Calculated properties

According to ωB97M-V//r²SCAN+rVV10, clean amorphous HfO$_{2}$ with adsorbed O$_{3}$ (0.84 intact molecules per nm²) (remark: not checked against measurements; one small patch, and a learned potential made the glass) has an E$_{ads}$ (negative for stable adsorption) of -1.27 eV.
At the PBEsol on HSE06 geometries level, Mo on Zn's site in wurtzite ZnO in P63mc (charge +2, spin 1, about C3v symmetry, nucleus: Zn with 4 O at 1.96 to 2.03 Å, 3.45 Å from the atom with the most spin, mean of 3 alike) (remark: the isotropic part lacks core polarization) shows an isotropic hyperfine coupling constant of ⁶⁷Zn of 8.67 MHz and a ⁶⁷Zn dipolar hyperfine coupling T (A∥ = a$_{iso}$ + 2T) of 0.31 MHz.
At the DFT-HSE06 level, a substitutional sodium impurity at the gallium site in GaN (q = +1, spin state 2S = 3) (remark: from a small supercell, whose images affect the defect strongly) shows a radial distance R of the 3 nearest N atoms from Na of 2.21 Å, a radial force constant k$_{r}$ between Na and each of its 3 nearest N neighbours of 3.7 eV/Å², a distance between Na and its 4th closest N neighbour of 2.26 Å and a Na–N stretching force constant for the 4th nearest N atom of 2.7 eV/Å².
According to rev-vdW-DF2, the band of the bend of NH bonded to three Al (mixed with the Mo-O stretch of O bonded to Mo; the highest in wavenumber of 3 such; one mode per cell) at the reacting site after the step O-H* + MoO2Cl2 → O-MoO2Cl* + HCl on (OH + H)/AlN(10$\bar{1}$0) at full coverage (one OH atop each surface Al, one H atop each surface N) (0.9 nm² per periodic cell) (remark: the product may have lower forms) has a ν̃_harm of 970 cm-1.
At the r²SCAN+rVV10//rev-vdW-DF2 level, the reaction Rh(EtCp)(cod)* → Rh(cyclo[CCH2CH2CHCHCH2CH2CH])(EtCp)* + H* on Rh(211) precovered with 7.9 O per nm² (1.78 nm² cell, cod: 1,5-cyclooctadiene) (remark: the same calculation in rev-vdW-DF2 missed its lab check on clean surfaces' barriers; the layer rearranges into a higher form than its reference, and a lower one may exist; the slab's lower magnetic state isn't used; it binds differently on the clean surface) shows a ΔE$_{a}$,app (covered − clean), with gas-phase reference states of 2.12 eV.
According to r²SCAN+rVV10, the reaction Al-O + H2 → Al-H + H-O of one molecule with one Al-O bond in HfAl$_{2}$O$_{5}$ in non-crystalline form (at the TS of a bond of 1.79 Å taken as typical, attacked Al having 4 O neighbours, leaving O having 1 Al and 2 Hf neighbours at 120° and 128° from the bond) (remark: a learned potential made the glass; other bonds change too; the attacked bond doesn't fully break) has a QTAIM charge of the attacked Al center of 2.49 e, a leaving O Bader charge of -1.38 e, a Bader charge q of the attacking H from the incoming molecule of -0.64 e and a Bader charge of the transferred hydrogen of 0.51 e.
At the DFT-r2SCAN level, a Ga atom (bonded to 4 O; 3.85 Å from the defect) at an O vacancy (charge 0; the missing O was bonded to 3 Ga; nearest metals Ga at 1.3 Å, Ga at 1.8 Å, Ga at 2.9 Å, Zn at 3.4 Å and Ga at 3.5 Å) in a-Ga-Zn-O (cation ratio Ga:Zn = 2:1) (remark: not checked against measurements; a learned potential made the glass; includes a lasting rearrangement of the glass; with the core hole its sign may differ) shows a Ga 1s binding energy shift without final-state effects, relative to the Ga average in the defect-free film of -0.17 eV and a change in the atom's initial-state Ga 1s binding energy on introducing the defect of -0.10 eV.
According to r²SCAN+rVV10, the band of the symmetric Si-C stretch of CH3 bonded to Si (one mode per cell) at the reacting site after the step SiMe3Cl → SiMe3* + Cl* on bare TiN(100) (1.2 nm² cell) (remark: the product may have lower forms) has an average length of the stretching bonds of 1.884 Å and a longitudinal Cartesian force constant between the bonded atoms of 13.1 eV/Å².